First-principles data

Rb₂AgBrCl₃ in Amm2 by r2SCAN+rVV10 -> electron density-of-states effective mass 10 m0, conduction-band effective DOS at 300 K 8.2e+20 per cm³, splitting between the lowest CB and the next like-spin CB 2.97 eV, hole effective mass m_p* 4.5 m0, effective hole mass for density of states calculations 9.7 m0, VB effective density of states at 300 K 7.6e+20 per cm³
calcium rhodium gallium silicide (Ca₂Rh₅Ga₂Si) in P4/mbm by DFT (r2SCAN) -> volume per atom 16 A^3/atom
C₈H₈CdN₆S₂ in P2₁/c by r2SCAN+rVV10 -> effective mass of electrons 2.90 m0
intermetallic Mg₃Rh₂Ag₃ in P6̄2m by DFT (r2SCAN) -> n(Rh 4d) per atom summed over filled states 9.0, DOS-weighted average of E − E_F over occupied Rh 4d states -1.77 eV, n(Ag 4d) per atom summed over filled states 9.9, DOS-weighted average of E − E_F over occupied Ag 4d states -4.87 eV
BaCa2Al9 in R-3m by DFT (r2SCAN) -> Al–Al nearest-neighbor distance 2.75 Å, minimum calcium–aluminum bond distance d_min 3.28 Å, minimum barium–aluminum bond distance d_min 3.33 Å
C₁₄H₁₄FNO₂ in P1̄ by r2SCAN+rVV10 -> energy separation between the two highest valence bands 0.01 eV
WMo₂Te₂Se₂S₂ in P3m1 by r2SCAN+rVV10 -> plasma energy ħω_p 0.31 eV, rms electron group velocity at E_F 1.72 ×10⁵ m/s, plasma frequency along the direction where it is lowest 0.00 eV, ħω_p (max) 0.38 eV, ρλ product along the best axis 676 ×10⁻¹⁶ Ω m²
Ca2CrO4 in Pna21 by r2SCAN+U shifted to the HSE06 gap -> direct absorption edge (α = 1 μm⁻¹) 3.65 eV, computed absorption onset energy minus bandgap 0.02 eV, direct absorption edge (α = 10 μm⁻¹) 5.29 eV, absorption coefficient at 589 nm from direct transitions 0.00 per μm, ideal solar cell efficiency for a 0.5 μm thick absorber with direct absorption only 0.7 %
sodium cobalt fluoride (NaCo₂F₅) in Cmcm by r2SCAN+U -> C11 129 GPa, C12 69.2 GPa, C13 49.0 GPa, C22 93.3 GPa, C23 45.7 GPa, C33 130 GPa
TiTa2B4 in Immm by DFT (r2SCAN) -> ⟨ε_2^inter⟩ (800–2500 nm) 35
intermetallic LaPdGa₂ in R3̄m by DFT (r2SCAN) -> product of resistivity and electron mean free path along the least favourable axis 37.3 ×10⁻¹⁶ Ω m²
thallium copper hafnium bromide (TlCu₂HfBr₈) in P1̄ by r2SCAN+rVV10 -> volume per atom 30 A^3/atom